First-principles data

r2SCAN gives a Zn atom (bonded to 3 O; to 4 O without the defect; 2.24 Å from the defect) at an O vacancy (charge 0; the missing O was bonded to 1 Ga and 2 Zn; nearest metals Ga at 1.5 Å, Zn at 1.7 Å, Zn at 2.2 Å, Zn at 3.1 Å and Zn at 3.2 Å) in amorphous phase of In-Ga-Zn-O with 1:1:4 cation stoichiometry (remark: such values missed their lab check; a learned potential made the glass) a ⁶⁷Zn quadrupole coupling constant (C_Q) of 39.7 MHz and a quadrupolar asymmetry parameter ηQ of 0.58.
r2SCAN predicts that a Zn atom (bonded to 3 O; to 4 O without the defect; 2.40 Å from the defect) at an O vacancy with one H 3.6 Å away (charge -1; as H on metal; the missing O was bonded to 1 Ga and 3 Zn; the metals nearest to the vacant site are Zn at 1.2 Å, Ga at 1.6 Å, Zn at 2.4 Å, Ga at 3.0 Å and Ga at 3.5 Å) in amorphous In-Ga-Zn oxide (In:Ga:Zn = 1:3:2) (remark: such values missed their lab check; a learned potential made the glass; metals trap two of the electrons, and in HSE06 such forms are almost never as stable as charge +1) has a ⁶⁷Zn quadrupole coupling constant (C_Q) of 35.9 MHz and a quadrupolar asymmetry parameter ηQ of 0.39.
HSE06 on r²SCAN geometries predicts that a Zn atom (bonded to 5 O; 3.37 Å from the defect) at interstitial H (charge -1; as H on metal; nearest metals Zn at 1.6 Å, Zn at 1.7 Å, Zn at 2.0 Å, Zn at 2.6 Å and Zn at 3.4 Å) in In-Zn-O in the amorphous phase (In:Zn at. ratio 1:3) (remark: such values missed their lab check; a learned potential made the glass; usually not the lowest form at this charge) has a ⁶⁷Zn quadrupole coupling constant (C_Q) of 15.9 MHz.
LAK on r²SCAN geometries gives a Zn atom (bonded to 4 O at 1.90 to 2.03 Å) (the higher in coupling of 2 such) in In-Zn-O in the amorphous phase (In:Zn at. ratio 1:1) (defect-free, quenched sample 5) (remark: such values missed their lab check; a learned potential made the glass) a ⁶⁷Zn quadrupole coupling constant (C_Q) of 23.8 MHz.
LAK on r²SCAN geometries gives a Zn atom (bonded to 4 O; to 5 O without the defect; 3.43 Å from the defect) at an O vacancy (charge +2; the missing O was bonded to 1 Ga and 3 Zn; nearest metals Zn at 2.2 Å, Ga at 2.3 Å, Zn at 2.5 Å, Zn at 2.6 Å and Ga at 3.1 Å) in amorphous In-Ga-Zn oxide (In:Ga:Zn = 1:3:6) (remark: such values missed their lab check; a learned potential made the glass; includes a lasting rearrangement of the glass) a ⁶⁷Zn quadrupole coupling constant (C_Q) of 21.6 MHz.
LAK on r²SCAN geometries predicts that a Zn atom (neighbours O at 1.96, 1.99 and 2.10 Å; H at 1.57 Å; nearest metal Zn at 2.59 Å; 1.57 Å from the defect) at interstitial H (charge -1; as H on metal; nearest metals Zn at 1.6 Å, Zn at 2.0 Å, Zn at 3.2 Å, Ga at 3.2 Å and Zn at 3.5 Å) in Ga-Zn-O in the amorphous phase (Ga:Zn at. ratio 1:1) (remark: such values missed their lab check; a learned potential made the glass; usually not the lowest form at this charge) has a ⁶⁷Zn quadrupole coupling constant (C_Q) of -32.1 MHz and a quadrupolar asymmetry parameter ηQ of 0.89.
r2SCAN predicts that a Zn atom (bonded to 4 O; 3.38 Å from the defect) at an O vacancy (charge +2; the missing O was bonded to 1 Ga and 2 Zn; nearest metals Zn at 2.0 Å, Ga at 2.0 Å, Zn at 2.2 Å, Ga at 3.2 Å and Zn at 3.2 Å) in Ga-Zn-O in the amorphous phase (Ga:Zn at. ratio 1:2) (remark: such values missed their lab check; a learned potential made the glass; includes a lasting rearrangement of the glass) has a ⁶⁷Zn quadrupole coupling constant (C_Q) of 19.7 MHz and a quadrupolar asymmetry parameter ηQ of 0.76.
r2SCAN gives a Zn atom (bonded to 4 O; 3.93 Å from the defect) at an O vacancy holding two H (charge +2; as one H on metal and a hydroxyl; the missing O was bonded to 1 In and 2 Zn; nearest metals Zn at 1.7 Å, In at 2.1 Å, Zn at 2.5 Å, In at 3.4 Å and In at 3.5 Å) in In-Zn-O in the amorphous phase (In:Zn at. ratio 2:1) (remark: such values missed their lab check; a learned potential made the glass; the sign means little, as η is near 1) a ⁶⁷Zn quadrupole coupling constant (C_Q) of -12.3 MHz and a quadrupolar asymmetry parameter ηQ of 0.95.
LAK on r²SCAN geometries predicts that a Zn atom (bonded to 5 O; 2.88 Å from the defect) at an O vacancy (charge 0; the missing O was bonded to 3 In; nearest metals In at 1.5 Å, In at 1.9 Å, In at 2.7 Å, In at 2.8 Å and Zn at 2.9 Å) in In-Zn-O in the amorphous phase (In:Zn at. ratio 5:1) (remark: such values missed their lab check; a learned potential made the glass) has a ⁶⁷Zn quadrupole coupling constant (C_Q) of 17.9 MHz.
r2SCAN gives a Zn atom (bonded to 5 O; 2.22 Å from the defect) at an O vacancy with one H 4.3 Å away (charge +1; as H on metal; the missing O was bonded to 3 Ga and 1 Zn; the metals nearest to the vacant site are Ga at 2.1 Å, Zn at 2.2 Å, Ga at 2.4 Å, Ga at 2.5 Å and Ga at 3.1 Å) in InGaZnO4 in a low-density amorphous state at 5.53 g/cm³ (remark: such values missed their lab check; a learned potential made the glass; the structure isn't a minimum in HSE06) a ⁶⁷Zn quadrupole coupling constant (C_Q) of 24.3 MHz and a quadrupolar asymmetry parameter ηQ of 0.81.
LAK on r²SCAN geometries predicts that a Zn atom (bonded to 4 O; 2.95 Å from the defect) at an O vacancy holding one H (charge +1; as H on metal; the missing O was bonded to 1 In and 2 Ga; nearest metals Ga at 1.8 Å, In at 2.3 Å, Zn at 2.8 Å, Zn at 2.8 Å and Zn at 3.1 Å) in amorphous phase of In-Ga-Zn-O with 1:2:1 cation stoichiometry (remark: such values missed their lab check; a learned potential made the glass) has a ⁶⁷Zn quadrupole coupling constant (C_Q) of 18.3 MHz.
HSE06 on r²SCAN geometries gives a Zn atom (bonded to 5 O; 3.70 Å from the defect) at interstitial H (charge +1; as a hydroxyl; nearest metals In at 2.5 Å, Ga at 2.5 Å, Zn at 2.9 Å, In at 2.9 Å and In at 3.1 Å) in amorphous phase of In-Ga-Zn-O with 5:1:3 cation stoichiometry (remark: such values missed their lab check; a learned potential made the glass; includes a lasting rearrangement of the glass) a ⁶⁷Zn quadrupole coupling constant (C_Q) of 10.8 MHz.